Q: What does r²SCAN+rVV10 give for In-Gd co-doped wurtzite AlN with 16.7% In and 16.7% Gd on the cation sites (zero stress, one Al32In8Gd8N48 SQS supercell, coherent switching path through the planar layered-hexagonal structure) (remark: this method missed its lab check; real films switch at far lower fields)?
A: The ideal coercive field from the steepest point of the switching energy profile, forward is 29.7 MV/cm and the intrinsic switching field from the maximum slope of the energy path, backward is 30.4 MV/cm.

Task: estimate the r2SCAN result for polar orthorhombic (Pca21) Hf0.5Zr0.5O2 with Lu on 6.25% of the cation sites and compensating vacancies on 1.56% of the O sites ((111) film at -2% biaxial strain, one quasi-random Hf15Zr15Lu2O63 cell, uniform polarization reversal through the tetragonal structure) (remark: the same calculation in r2SCAN+rVV10 missed its lab check; real films switch at far lower fields).
Answer: ideal coercive field from the steepest point of the switching energy profile, forward 8.8 MV/cm and intrinsic switching field from the maximum slope of the energy path, backward 8.1 MV/cm